Formula	Case	Theory	Remark	Bader charge of the attacked Y [e]	Bader charge of the leaving O [e]	Bader charge of the molecule's O [e]	Bader charge of the transferred H [e]
amorphous Y2Si2O7	reaction Y-O + H2O → Y-OH + H-O of one molecule with one Y-O bond, at one 2.32 Å bond picked for a low transition state, with the attacked Y bonded to 8 O, and the leaving O to 1 Si and 2 Y at angles of 100° and 163° to the bond, at the transition state	r2SCAN+rVV10	a learned potential made the glass; other bonds change too; the attacked bond doesn't fully break	2.32	-1.53	-1.37	0.64